DFT results

At the optB88-vdW//rev-vdW-DF2 level, the reaction CH3NC(CH3)NCH* + O* → CH3NC(CH3)NC* + OH* on the Ru(0001) surface (remark: the same calculation in rev-vdW-DF2 missed its lab check) shows a ΔE‡ from the separately adsorbed reactants of 1.81 eV.
According to RPBE//rev-vdW-DF2, the reaction CH3C(CH)N* + O* → CH2C(CH)N* + OH* on the Mo(111) surface has a ΔE‡ from the separately adsorbed reactants of 1.12 eV.